| Crystal | Symmetry | Case | Method | Remark | Result |
|---|---|---|---|---|---|
| Kr | Fm-3m | - | BEEF-vdW | - | volume 51.6 Å³/atom |
| corundum-type In2O3 | R-3c, no. 167 | - | DFT (PBEsol) | doubtful | hole mass (harmonic mean over directions) 1.622 m_e |
| Cd3MgS2Te2 | R3m | - | AM05 | - | computed band gap 0.16 eV |
| AuCo2Sn | P4/mmm, no. 123 | under biaxial strain of -2% in the (100) plane | DFT (PBEsol) | - | net moment 0.30 μB/atom |
| F2H2OV2 | C2/c, no. 15 | +3.6% shear deformation between [010] and [001] | hybrid DFT (HSE06) | - | mean distance to the nearest neighbour 1.846 Å; shortest distance from O to its first shell of neighbours 1.756 Å; longest distance from O to its first shell of neighbours 1.758 Å |
| BaNbP2 | R-3m, no. 166 | - | PET-MAD-S 1.6 (machine-learned potential) | - | energy of formation -0.99 eV/atom |
| NiSiV | Pnma, no. 62 | uniaxial [001] strain of +2.4% | MACE-MPA-0 (machine-learned potential) | - | energy relative to the unstrained cell 4.139 meV/atom; uniaxial stress, positive in tension 4.599 GPa |
| S2SnZn | Pmmm, no. 47 | - | DFT (r2SCAN) | - | density 5.069 g/cm³; mean distance to the nearest neighbour 2.616 Å; lattice constant a 3.735 Å; lattice constant b 5.612 Å; lattice constant c 11.64 Å; mean distance from the Zn site to its 6 nearest neighbours 2.628 Å |
| Al3In2N7Sc2 | Cm, no. 8 | - | DFT (r2SCAN) | - | shortest distance from Sc to its first shell of neighbours 2.146 Å; longest distance from Sc to its first shell of neighbours 2.316 Å |
| B3Ga4P7 | R3, no. 146 | - | hybrid DFT (HSE06) | - | density 3.898 g/cm³; mean distance to the nearest neighbour 2.085 Å; lattice constant a 9.440 Å; lattice constant c 8.746 Å; mean distance from the P site to its first shell of neighbours 2.050 Å |
| PdPtV | Fmm2, no. 42 | - | hybrid DFT (HSE06) | - | density of states within about 0.4 eV of the Fermi level 0.549 states/eV per atom |
| CdCl6InTi | P312, no. 149 | - | DFT (PBEsol) | - | energy of formation -1.29 eV/atom |
| L12 LaPd3 | - | - | DFT (r2SCAN) | - | bulk modulus 120 GPa |
| Hf2NbO8Zr | P-42m, no. 111 | - | DFT (PBEsol) | - | energy of formation -3.31 eV/atom |
| cubic ScPb2TaO6 | Fm-3m | at 6 GPa | PET-MAD-S 1.6 (machine-learned potential) | - | volume 13.0 Å³/atom |
| C8H10Se4 | P21 | - | PBE0 | - | computed smallest direct gap 3.191 eV |
| LiPd8 | I4/mmm, no. 139 | - | GFN1-xTB (tight binding) | - | elastic constant C44 38.06 GPa; Poisson's ratio (Hill average) 0.406; longitudinal speed of sound in a polycrystal 3.942 km/s; transverse speed of sound in a polycrystal 1.571 km/s; elastic Debye temperature 213.2 K |
| CoIn3Pt2 | P-3m1, no. 164 | - | PET-OMat-S (machine-learned potential) | doubtful: the cell is unstable against strain in DFT | bulk modulus 112 GPa |
| Pt3S3Se2Te | Cm, no. 8 | under biaxial strain of -1.6% in the (001) plane | DFT (PBEsol) | - | density of states within about 0.2 eV of the Fermi level 0.215 states/eV per atom; energy relative to the unstrained cell 5.255 meV/atom; mean in-plane stress, positive in tension -2.640 GPa |
| LiLa2NbO6 | P21/c | +1% uniaxial strain along [001] | B1WC | - | computed smallest direct gap 5.057 eV |
| F8Na3Ta | C2/c, no. 15 | - | B1WC | - | computed band gap 6.79 eV |
| Fe3Mn8Nb | P3m1, no. 156 | using the NbMn8Ru3 cell parameters | DFT (r2SCAN) | doubtful | net moment 1.51 μB/atom |
| Au7Cu2 | P-31m | - | SevenNet-l3i5 (machine-learned potential) | - | volume 16.9 Å³/atom |
| CdSe4Te2Zn5 | P31m, no. 157 | under biaxial strain of +0.8% in the (0001) plane | PET-MAD-S 1.6+D3(BJ) (machine-learned potential) | - | energy relative to the unstrained cell 1.090 meV/atom; mean in-plane stress, positive in tension 0.859 GPa |